Calculations on orthorhombic CrMnO<sub>4</sub> (chromium manganese oxide) (space group Cmmm, no. 65) (uniaxial strain ε = -2.25% along [100]) with DFT (r2SCAN) yield a calculated band gap of 0.00 eV.

With DFT (PBEsol), we obtain for tetragonal hafnium titanate (HfTiO<sub>4</sub>) (space group P-4m2, no. 115) (using the HfSnO<sub>4</sub> cell parameters) an average nearest-neighbor distance of 1.995 Å and an average distance from the Ti site to its 4 nearest neighbors of 1.973 Å.

With HSE06@PBE, we obtain for rhombohedral Al2 As1 P1 (space group R3m, no. 160) (+1.2% equibiaxial strain in (0001)) a calculated minimum direct band gap of 2.731 eV.

With PET-OMat-S (machine-learned potential), we obtain for tetragonal Pb1 Sb2 Te4 (space group I-4m2, no. 119) (remark: without LO-TO splitting) an ω<sub>max</sub>(Γ) of 115 cm-1.